Calculated properties

Within GGA-PBE, body-centered cubic Ag (remark: doubtful) is found to have an energy relative to the face-centred cubic (fcc) structure of 24.43 meV atom⁻¹.

Within GW (G₀W₀@PBE), rocksalt BN is found to have a calculated bandgap of 1.7 eV. In experiments on BN (hexagonal, P63/mmc), the band gap is 5.97 eV (single crystal).

Within r²SCAN, SrC2N2S2 (space group C2/c) (-2% biaxial strain in the (001) plane) is found to have a d<sub>max</sub> from S to its first coordination shell of 1.616 angstrom and a strain along the (001) plane normal of 1.293 %.

RhLaGe<sub>3</sub> (space group I4mm) (+3% biaxial strain in the (110) plane, other dimensions held) was studied in MACE-MPA-0 (machine-learned potential), where its ΔE vs. the undeformed cell equals 24.37 meV atom⁻¹ and its average in-plane stress (σ<sub>xx</sub> + σ<sub>yy</sub>)/2 (tensile > 0) equals 5.957 GPa.

Within PET-MAD-S 1.6 (machine-learned potential), LuF<sub>3</sub> (space group P-3m1) (at 12 GPa) is found to have an atomic volume of 12 Å3/atom.

Within HSE, a freestanding sheet of GeSc<sub>2</sub>Se<sub>4</sub> (remark: doubtful) is found to have an E<sub>vac</sub> − E<sub>VBM</sub> of 5.2 eV.

ilmenite NbLiO<sub>3</sub> (-0.75% biaxial strain in the (0001) plane) was studied in PET-OMAD-S (machine-learned potential), where its ΔE vs. the undeformed cell equals 1.215 meV atom⁻¹ and its average in-plane stress (σ<sub>xx</sub> + σ<sub>yy</sub>)/2 (tensile > 0) equals -2.289 GPa.

Within PBE+D3(BJ), ZrTiS4 (space group P-3m1) (+2% biaxial strain in the (0001) plane) is found to have an atomic volume of 21 Å3/atom.